Calculated properties

[r2SCAN+rVV10] BaBi2Se4 (R-3m, No. 166): magnetization M = 0.0 μ_B/atom
[r²SCAN] YMn2NbO6 (R3, No. 146): magnetization M = 0.0 μ_B/atom
[r2SCAN+U] Ba2LaFe3O8 (P4/mmm): magnetization M = 0.0 μ_B/atom
[HSEsol] BaMg16Zn15Te32 (P-42m, No. 111): magnetization M = 0.0 μ_B/atom
[r2SCAN+rVV10] Bi4TeSe4S (R-3m, No. 166): magnetization M = 0.0 μ_B/atom
[r2SCAN+rVV10] RbTi4O3N2 (R-3m, No. 166): magnetization M = 0.0 μ_B/atom
[r²SCAN] Ni2VSn (I4/mmm, No. 139): magnetization M = 0.0 μ_B/atom
[r²SCAN] La2Ag2Bi2Ta3Sb3O22 (P23, No. 195): magnetization M = 0.0 μ_B/atom